{"formula": "indium gallium zinc oxide", "sg": "R3m, rhombohedral", "case": "Pb dopant on an In site (Pb_In)", "xc": "DD-RSH-CAM", "transition level ε(1-/1+) measured from the VBM [eV]": 3.76, "transition level ε(1-/1+) measured down from the CBM [eV]": 0.71}
{"formula": "Sc7CBr12", "sg": "R3, rhombohedral", "case": "(13-41) facet, 3 Br (out of CBr12) termination above 3 Sc, CBr9 (out of CBr12) and 3 Sc, from the bulk band edges", "xc": "r2SCAN+rVV10", "electron affinity χ [eV]": 4.33}
{"formula": "K3BAs2", "sg": "C2/c, monoclinic", "case": "C dopant on an As site (C_As)", "xc": "DFT-HSE06", "remark": "further charges may be stable", "acceptor ionization energy (1-/0) [eV]": 0.93, "transition level ε(1-/0) measured down from the CBM [eV]": 1.17}
{"formula": "Sc7Ge2Te2", "sg": "Imm2, orthorhombic", "xc": "DFT-r2SCAN", "electronic density of states N(E_F) with SO coupling [per eV per atom]": 0.55}
{"formula": "beta-silicon carbide", "case": "Si vacancy (V_Si)", "xc": "DFT-HSE06", "transition level ε(1+/2+) measured from the VBM [eV]": 1.39, "transition level ε(1+/2+) measured down from the CBM [eV]": 0.84}
{"formula": "Ca8AsP3I4", "sg": "R-3m, rhombohedral", "case": "H interstitial (H_i)", "xc": "r2SCAN+rVV10 with HSE06 band edges", "transition level ε(1-/1+) measured from the VBM [eV]": 1.41, "transition level ε(1-/1+) measured down from the CBM [eV]": 0.85}
{"formula": "Sr2Si5N8", "sg": "Pmn21, orthorhombic", "case": "(100) facet, a half layer of Si2N4 termination above Sr2Si3N4", "xc": "DFT-r2SCAN", "surface energy per unit area [J/m²]": 1.93}
{"formula": "MgZn3Se4", "sg": "I-42m", "case": "Al on Mg's site, in the growth that favours it most", "xc": "r2SCAN with HSE06 band edges", "defect formation enthalpy with the Fermi energy at midgap [eV]": -0.40}